DFT results

the [1-210] symmetric tilt grain boundary with boundary plane (10-13) in hcp Hf was studied in r2SCAN + Landauer transport (remark: this method missed its lab check), where its resistance-area product equals 2.33 fΩ m², its R̄ equals 56.8 % and its conductance per area from the Landauer formula equals 0.2438 ×10¹⁵ S/m².
Within HSE06 on r2SCAN geometries, an In atom (bonded to 5 O; to 4 O without the defect; 3.32 Å from the defect) at interstitial H (charge -1; as H on metal; nearest metals Zn at 1.6 Å, In at 2.0 Å, Ga at 2.9 Å, Ga at 3.1 Å and In at 3.3 Å) in low-density amorphous structure of InGaZnO4 at 5.24 grams per cubic centimetre (remark: such values missed their lab check, which had only other elements; a learned potential made the glass; usually not the lowest form at this charge) is found to have a ¹¹⁵In C_Q of 404 MHz.
Within r2SCAN+rVV10, an isolated slab with 6 metal-atom layers built from bulk antipolar Pbca Hf0.5Zr0.5O2 in the (100) orientation (orientation given for a 10.0 Å × 5.2 Å × 5.1 Å cell, alternating hafnium and zirconium planes, biaxial strain ε = +3%, bare surfaces) (remark: this method missed its lab check) is found to have a Δd_1,2/d_bulk (cation layers counted from the surface, average of both surfaces) of -2.3 %, a Δd_2,3/d_bulk (cation layers counted from the surface, average of both surfaces) of 0.1 % and a Δd_3,4/d_bulk (cation layers counted from the surface, average of both surfaces) of -0.3 %.
The reaction Si-C + H2 → Si-H + H-C of one molecule with one Si-C bond in amorphous silicon oxycarbide with 9% C and no H (modelled as Si42C10O64) (at one 1.89 Å bond picked as typical, with the attacked Si bonded to 2 O and 2 C, and the leaving C to 4 Si at angles of 84°, 103° and 112° to the bond) was studied in transition-state theory on r2SCAN+rVV10 (remark: not checked against measurements; the glass is a bond-switching model; other bonds change too; no tunnelling or back reaction), where its log₁₀ A (pre-exponential factor A in s⁻¹, with zero-point correction, 25 °C) equals 11.5, its log10 of the rate constant in s⁻¹ from the pre-reaction complex at 400 °C equals -9.7, its lg r at 400 °C (reaction frequency r per bond in s⁻¹, gas uptake equilibrated at 1 bar) equals -17.3, its log₁₀ A (pre-exponential factor A in s⁻¹, with zero-point correction, 400 °C) equals 11.5, its log10 of the rate constant in s⁻¹ from the pre-reaction complex at 900 °C equals -0.8 and its lg r at 900 °C (reaction frequency r per bond in s⁻¹, gas uptake equilibrated at 1 bar) equals -7.2.
Within RPBE + transition-state theory with r2SCAN vibrations, substitutional Cu on the Al sublattice paired with a single Al vacancy in CuAl2 in No. 140 (remark: the same calculation in r2SCAN missed its lab check on diffusion in compounds; a lower path may exist) is found to have a log10 of the defect diffusion coefficient along the c axis in cm²/s at 300 °C of -7.2.
perovskite SrTiO3 with 1 Hf for Ti in 4 formula units ((001) film clamped to the lattice of LaNiO3, space group P4, pseudocubic axes a ≤ b) was studied in PBEsol (remark: the same calculation in PBEsol on the r2SCAN+rVV10 structure missed its lab check; for one orientation of the dopants), where its optical dielectric constant along the a axis equals 5.67, its high-frequency dielectric constant along b equals 5.67 and its high-frequency relative permittivity parallel to the c axis equals 5.25.
A Zn atom (bonded to 4 O at 1.90 to 2.14 Å) in amorphous In-Ga-Zn oxide (In:Ga:Zn = 1:1:2) (defect-free, quenched sample 6) was studied in r2SCAN with semicore states (remark: such values missed their lab check; a learned potential made the glass), where its QCC C_Q for Zn-67 equals 36.6 MHz.
Within r2SCAN, an Er substitutional on Al in wurtzite AlN in No. 186 is found to have a Bader charge on Er for defect charge state q = 0 of 1.89 e.
Al_Si at the C-core Lomer edge dislocation in SiC in No. 216 (Burgers vector 1/2⟨110⟩, line along ⟨110⟩, glide plane (001), core structure: 5/7 ring, one defect per 12.3 Å of line) was studied in r2SCAN (remark: the crystal between the cell's cores is strongly sheared), where its distance between Al and its closest neighboring atom at the core, charge -1 equals 2.03 Å, its q_Löwdin(Al) at the dislocation core, defect charge q = -1 equals 0.79 e, its distance r from the core center, most stable site, charge state -1 equals 3.1 Å and its ΔV/V (Voronoi) of its most favorable site in the clean core (q = -1) equals 19.8 %.
Within PBE0-D3(BJ), the gas-phase reaction ZrCp(NH2)3 → ZrCp(NH2)2 + NH2 is found to have an initial-state Zr-N bond length for the ligand that is lost of 2.055 Å, a total Wiberg-Mayer bond order to the leaving ligand of 1.03, a compliance-based force constant of the bond that breaks of 281 N/m, a sum of Bader atomic charges over the leaving ligand in the reactant of -0.62 e and a non-ZPE-corrected dissociation energy to fragments in their unrelaxed geometries of 435 kJ/mol.
the gas-phase dissociative ionization e⁻ + AlMe(NEtMe) → Al(NEtMe)⁺ + CH3 + 2 e⁻ was studied in r2SCAN-D4//ωB97X-D3(BJ) (remark: not checked against measurements), where its thermodynamic energy threshold E_thr at 0 K equals 9.37 eV.
A surface Al atom (bonded to F and 3 O; 1.6 Å below the adsorbate-free surface's top heavy atom) beside intact adsorbed NH3 on amorphous Al2O3 with 7.2 F atoms/nm² (adsorbate coverage of 0.90 per nm²) was studied in HSE06 ΔSCF on r2SCAN+rVV10 geometries (remark: its lab check passed, but had no case like this; one small patch, and a learned potential made the glass; the surface is metastable, as it has a lower form; a bond of the surface opens), where its XPS chemical shift of Al 2p3/2 from the substrate component equals -0.09 eV.
the gas-phase reaction YCl3(thf) → YCl3 + THF (thf: tetrahydrofuran) was studied in a collision-limit estimate on ωB97M(2)//PBE0-D3(BJ) (remark: not checked against measurements), where its log10(k∞,max/s⁻¹) at 200 °C equals 0.5, its log10(k∞,max/s⁻¹) at 300 °C equals 3.5 and its log10(k∞,max/s⁻¹) at 400 °C equals 5.6.
A Se substitutional on O in baddeleyite-type HfO2 (4-coordinate O site, mean O–Hf bond length 2.20 Å, spin-only moments 1 μB (charge +5) and 0 μB (charge +4)) was studied in r2SCAN (remark: it has rearranged away from the named sites; one charge is never the lowest (negative U); an unsure charge correction; one charge would lose its carrier to a band), where its total mass-weighted distortion ΔQ (+5/+4) equals 2.26 amu^½ Å and its maximum atomic displacement between charge states +5 and +4 equals 0.10 Å.
an anatase cell of 8 TiO2 units in which aluminum replaces 2 of the titanium atoms and 1 oxygen atom is missing (lowest arrangement found, (101) film at -2% biaxial strain, space group P1, the ideal anatase cell's axes) was studied in LDA (remark: not checked against measurements; the anatase cell is partly reconstructed; an anion lies between two sites, so this means little; functionals give different space groups; for one orientation of the dopants; includes local shifts around the defects), where its mean Ti polar displacement along the a axis equals 0.011 Å, its average polar shift of Ti in the b direction equals 0.072 Å, its c component of the average Ti polar displacement equals 0.062 Å and its ionic dipole moment per unit volume from formal charges equals 18.6 μC cm⁻².
Within rev-vdW-DF2//r2SCAN+rVV10, the reaction GaCl3(PMe3)* + 3 H* (on O) → Ga vacancy holding 3 H + GaCl3(PMe3)(g) at a top Ga atom (originally bonded to 3 O) on pristine β-Ga2O3(010) (simulation cell with a 1.37 nm² cross-section parallel to the surface) (remark: not checked against measurements; a state may be metastable; the surface is metastable, as it has a lower form) is found to have a desorption energy of the volatile etch product of 2.68 eV.
Ce on Si's site in β-Si3N4 in P63/m was studied in r2SCAN with HSE06 band edges (remark: a charge may not be stable; the carriers may be the host's own; a further charge may be stable; not checked against measurements), where its lowest value of q among the stable charge states equals -2 e.
Within ωB97M-V//ωB97X-D3(BJ), the gas-phase dissociative electron attachment e⁻ + InMe3(C2H4) → InMe2(C2H4) + CH3⁻ (remark: not checked against measurements) is found to have a thermodynamic energy threshold E_thr at 0 K of 2.68 eV.
H2S adsorbed on bare bixbyite-structured In2O3(111) (molecular adsorbate, areal density 0.56 nm⁻²) was studied in RPBE-D3//r2SCAN+rVV10 (remark: not checked against measurements; at best metastable, as a reacted form is lower in r2SCAN+rVV10), where its binding energy to the surface (negative if bound) equals -0.55 eV.
Fd-3m Ge_(1−x)Bi_x with x = 0.463% (2.0×10²⁰ substitutional Bi atoms per cm³) (periodic arrangement of neutral dopant atoms, undoped bulk r2SCAN cell dimensions, without spin-orbit coupling, E_CBM evaluated at L) was studied in r2SCAN (remark: not checked against measurements), where its ΔEV on doping (host-core aligned) equals -0.014 eV, its retained spectral weight at the valence band maximum (VBM) equals 100 %, its Bi character at the top of the valence band equals 0.6 %, its CBM energy of the doped crystal relative to the pristine CBM, after alignment at the host cores equals -0.030 eV, its retained spectral weight at the conduction band minimum (CBM) equals 98 % and its Bi-projected weight of the conduction-band edge equals 1.1 %.
Within transition-state theory with Eckart tunneling on ωB97M-V//ωB97X-D3(BJ), the gas-phase reaction Hf(CH3O)(MeCp)2(CH3) + B(OH)(OSiH3)2 → Hf(OB(OSiH3)2)(CH3O)(MeCp)(CH3) + MeCpH (second reactant: a molecular model of boron's hydroxyl; surface modeled: silica; MeCpH: 1-methylcyclopentadiene) (remark: not checked against measurements; part of the path wasn't followed, so the barrier may be higher) is found to have a decadic logarithm of the reaction rate constant in cm³ per molecule per second at 100 °C in the high-pressure limit of -25.6, a decadic logarithm of the reaction rate constant in cm³ per molecule per second at 200 °C in the high-pressure limit of -23.8, a decadic logarithm of the reaction rate constant in cm³ per molecule per second at 300 °C in the high-pressure limit of -22.6 and a decadic logarithm of the reaction rate constant in cm³ per molecule per second at 400 °C in the high-pressure limit of -21.7.
Within LDA, layered hexagonal (held flat) AlN with In on 33.3% of the cation sites (clamped to the wurtzite phase's (0001) plane at -3% biaxial strain, one quasi-random Al32In16N48 cell) (remark: not checked against measurements) is found to have a unit-cell dimension a of 3.123 Å and a c-axis lattice constant of 5.710 Å.
Within r2SCAN, TaN in No. 187 (WC-type, [0001] tension under a constant hydrostatic pressure of 8 GPa, other stress components relaxed, stress and strain relative to the hydrostatic state) is found to have an enthalpy per atom at 15% tensile strain relative to zero strain of 498.8 meV/atom.
gaseous TaCl3(OMe) (name: trichloro(methoxo)tantalum) was studied in binary-encounter-Bethe (BEB) theory on Hartree-Fock orbitals with an ωB97M-V threshold (remark: not checked against measurements; Hartree-Fock's electronic state may differ from DFT's), where its peak electron-impact total ionization cross section (TICS) equals 17.0 Å² and its incident electron energy at maximum ionization cross section equals 76 eV.
gaseous MoCl2(NCMe)⁻ (quartet, anion of: (acetonitrile)dichloromolybdenum) was studied in B2GP-PLYP-D3(BJ)//ωB97X-D3(BJ) (remark: a ground state's spin is unsure), where its doublet-state electronic energy with respect to the quartet state equals -0.02 eV.
The etch reaction LiF(s) + pyridine(g) → LiF(py)(g) (py = pyridine) of bulk solid LiF in Fm-3m was studied in r2SCAN+rVV10, where its overall reaction energy, normalized per atom removed equals 2.05 eV.
Within ωB97M-V//ωB97X-D3(BJ), the vapor-phase oxidative addition (OA) step Co(CH2CHCH2)(CO)2 + SiH2Cl2 → Co(CH2CHCH2)(SiH2Cl)Cl(CO)2 is found to have an Eckart-barrier tunneling enhancement factor at the highest saddle point at 100 °C of 1, an Eckart-barrier tunneling enhancement factor at the highest saddle point at 200 °C of 1, an Eckart-barrier tunneling enhancement factor at the highest saddle point at 300 °C of 1 and an Eckart-barrier tunneling enhancement factor at the highest saddle point at 400 °C of 1.
The reaction [C4H9S]* + Hf(OtBu)4 → OtBu* + [C4H9S]Hf(OtBu)3 (Hf(OtBu)4 = tetrakis(tert-butoxo)hafnium) at a full inhibitor layer of butanethiol (bound by BuSH → C4H9S* + ½ H2; 5.7 per nm²) on pristine Ru(0001) (1.57 nm² supercell, gas pressure 10 Pa) was studied in transition-state theory on optB88-vdW//r2SCAN+rVV10 (remark: not checked against measurements; a surface atom is drawn up, over an unknown barrier; an inhibitor lifts off the surface, over an unknown barrier; from a constrained structure, not a true saddle; the final products' energy is unknown; with estimated vibrations), where its common logarithm of the net per-site reaction rate in s⁻¹ at 150 °C, competition from other reactions ignored equals -85.8, its common logarithm of the net per-site reaction rate in s⁻¹ at 250 °C, competition from other reactions ignored equals -70.4 and its common logarithm of the net per-site reaction rate in s⁻¹ at 350 °C, competition from other reactions ignored equals -60.0.
Within transition-state theory on ωB97M-V//r2SCAN+rVV10, the reaction O-[C3H9Si]* + HfCl4 → O-HfCl3* + [C3H9Si]Cl at a full inhibitor layer of (dimethylamino)trimethylsilane (bound by SiMe3(NMe2) + H* → SiC3H9* + C2H7N; 2.8 per nm²), less one molecule per cell, on amorphous SiO2 with 4.1 OH per nm² (1.45 nm² cell, gas at 10 Pa) (remark: not checked against measurements; one patch of a glass that a learned potential made; the slab has a lower form; with estimated vibrations) is found to have a common logarithm of the net per-site reaction rate in s⁻¹ at 150 °C, competition from other reactions ignored of -5.0, a common logarithm of the net per-site reaction rate in s⁻¹ at 250 °C, competition from other reactions ignored of -4.1 and a common logarithm of the net per-site reaction rate in s⁻¹ at 350 °C, competition from other reactions ignored of -3.5.
an adatom of Cu on free-standing monolayer 2H-MoSe2 was studied in r2SCAN+rVV10 (remark: such values missed their lab check), where its (+1/0) thermodynamic transition level above the valence band edge equals 0.95 eV, its donor ionization energy (+1/0) equals 0.62 eV, its vacuum-aligned ε(+1/0) equals -4.63 eV, its acceptor ionization energy (0/-1) equals 1.92 eV, its (0/-1) thermodynamic transition level below the conduction band edge equals -0.35 eV and its vacuum-aligned ε(0/-1) equals -3.66 eV.
the gas-phase DEA reaction CdBr2 + e⁻ → CdBr⁻ + Br was studied in r2SCAN-D4//ωB97X-D3(BJ) (remark: not checked against measurements), where its thermodynamic energy threshold E_thr at 0 K equals 1.12 eV.
Within r2SCAN, vacancy-mediated migration of Ti in TaC in No. 225 (on the Ta sublattice, in a pair with one Ta vacancy) (remark: not checked against measurements; activation energies built on it missed their lab check) is found to have a migration barrier in all three dimensions of 5.37 eV and a peak energy of the highest impurity–vacancy exchange step, measured from the most strongly bound impurity–vacancy pair of 4.58 eV.